DFT results

InSb (indium antimonide) (F-43m), Li in an interstitial site at the intrinsic (111) stacking fault, defect charge of +1
functional: HSE06 on r²SCAN geometries (VASP)
remark: not checked against measurements; uncertain by about 0.005 eV from the potential step across the fault
segregation energy (on the lowest site in the fault, negative if bound, from the side of the polar fault on which the guest's energy is lower): 0.094 eV
segregation energy (on the lowest site near the fault, negative if bound, from the side of the polar fault on which the guest's energy is lower): -0.004 eV

Si-terminated IrSi(011) slab with H substituted at one Si site 1.5 Å below the surface, axes b < a < c, H sits at the side of the vacancy, whose formation is included
functional: RPBE on rescaled rev-vdW-DF2 geometries
remark: the same calculation in rev-vdW-DF2 missed its lab check on pure metals; reference state: a whole plane shifted sideways, so it may depend on the slab's size
segregation energy (from the like site 4.5 Å deep, negative if this site is favored): -0.23 eV

Ti (titanium) (P6_3/mmc), Ca substituting for Ti at the unstable stacking fault for 1/3[-12-10] slip on (10-10)
functional: RPBE on r²SCAN geometries
remark: not checked against measurements
segregation energy (on the site nearest the fault plane, negative if bound): -0.406 eV

InP (indium phosphide) (F-43m), iron on an indium site at a coherent twin boundary (CTB) on (111), ortho-twin, in the 0 charge state
functional: PBEsol on rescaled r²SCAN geometries (VASP)
remark: not checked against measurements
segregation energy (on the site nearest the fault plane, negative if bound): -0.008 eV